Calculated properties

| Formula | Space group | Case | Method | Result | experiment |
|---|---|---|---|---|---|
| As2BSc | No. 8 | - | DFT (PBE) | a 15.41 angstrom; b-axis length 3.452 angstrom; lattice parameter c 8.265 angstrom | - |
| CNTaTi | No. 160 | point defect Se_C, site fraction 1/7 | DFT (r2SCAN) | a 3.147 angstrom; lattice parameter c 15.37 angstrom; average distance from the impurity site to the 6 nearest atoms 2.496 angstrom; volumetric strain based on volume per atom 5.254 % | - |
| chalcopyrite copper gallium sulfide | - | point defect Hg_Ga, x_Hg = 25% | DFT (PBEsol) | a 5.313 angstrom; lattice parameter c 10.70 angstrom; average distance from the impurity site to the 4 nearest atoms 2.489 angstrom; volumetric strain based on volume per atom 3.300 % | - |
| ScInAlN3 | P3m1 | - | DFT (LDA) | a 3.099 angstrom; lattice parameter c 7.553 angstrom | - |
| ZnSe (zinc selenide) | - | (10-10)-oriented film, thickness ≈ 14 Å | DFT (PBEsol) | a 3.974 angstrom; b-axis length 6.530 angstrom; mean nearest-neighbor separation 2.402 angstrom; thickness excluding van der Waals radii 11.89 angstrom | - |
| AuCdSb (gold cadmium antimonide) | No. 216 | - | DFT (PBEsol) | a 6.554 angstrom | a = 6.253 Å (cubic) |
| ScAl3 (scandium trialuminide) | No. 123 | point defect Ge_Al (site 1 of 2), doped with 8.33% germanium and biaxially strained by -1.5% in the (001) plane | DFT (PBE) | a 4.044 angstrom; lattice parameter c 4.166 angstrom; average distance from the impurity site to the 12 nearest atoms 2.896 angstrom; volumetric strain based on volume per atom 0.822 % | - |
| CGePb2 | No. 160 | point defect B_C, site fraction 1/7 | DFT (PBE) | a 4.101 angstrom; lattice parameter c 21.43 angstrom; average distance from the impurity site to the 4 nearest atoms 2.444 angstrom; volumetric strain based on volume per atom -0.288 % | - |